Computed values

With r²SCAN, we obtain for layered LiCoO₂ (+1.2% uniaxial strain along [1-100]) an average Poisson strain of -0.263 %.

With r²SCAN, we obtain for Mg₃N₂ (No. 167) (-0.5% uniaxial strain along [0001]) an average Poisson strain of 0.093 %.

Calculations on MgIn2HfO6 (R3) (-4.5% uniaxial strain along [11-20]) with HSE06 yield an average Poisson strain of 1.656 %.

With r²SCAN, we obtain for SrAuIn₂Ge (No. 107) (+0.5% uniaxial strain along [110]) an average Poisson strain of -0.129 %.

Calculations on stannite Cu2ZnGeS4 (I-42m) (+1.6% uniaxial strain along [001]) with HSE06 yield an average Poisson strain of -0.564 %.

With HSE06, we obtain for SnSe₂ (No. 122) (-1.5% uniaxial strain along [110]) an average Poisson strain of 0.325 %.

Calculations on rhombohedral InSe (+3% uniaxial strain along [1-100]) with r²SCAN+D3(BJ) yield an average Poisson strain of -0.841 %.

With r²SCAN, we obtain for chalcopyrite AgGaS2 (I-42d) (+1.5% uniaxial strain along [001]) an average Poisson strain of -0.590 %.

With HSE06, we obtain for Sc₂InGaO₆ (No. 164) (-1% uniaxial strain along [0001]) an average Poisson strain of 0.191 %.

Calculations on Ba₂RhPd (No. 160) (+1.5% uniaxial strain along [1-100]) with r²SCAN yield an average Poisson strain of -0.476 %.

Calculations on Cd₄SnSe₅ (No. 139) (-2% uniaxial strain along [110]) with r²SCAN yield an average Poisson strain of 0.573 %.

Calculations on InAl₂PAs₂ (No. 119) (-3% uniaxial strain along [110]) with r²SCAN yield an average Poisson strain of 1.058 %.

With r²SCAN, we obtain for gamma-TiAl (-3% uniaxial strain along [001]) an average Poisson strain of 1.031 %.

Calculations on InAl₂BN₄ (No. 111) (+3.6% uniaxial strain along [001]) with r²SCAN yield an average Poisson strain of -1.054 %.

Calculations on Zr₃N₂ (No. 166) (-1.2% uniaxial strain along [1-100]) with r²SCAN yield an average Poisson strain of 0.307 %.

Calculations on Co₄Ga₃Ge (No. 123) (+0.5% uniaxial strain along [110]) with r²SCAN yield an average Poisson strain of -0.157 %.